Calculated properties

| Crystal | Symmetry | System | Functional | Remark | Surface energy [J/m2] |
|---|---|---|---|---|---|
| Pt3Te2 | R32 | (11-23) surface | r2SCAN | - | 0.71 |
| Pd2CuBe (103) | P4/mmm | - | r2SCAN | - | 1.81 |
| MnCr2Se4 (30-1) | C2/m | - | r2SCAN | may be polar | 0.57 |
| C40 tantalum disilicide (21-30) | - | - | r2SCAN | - | 2.36 |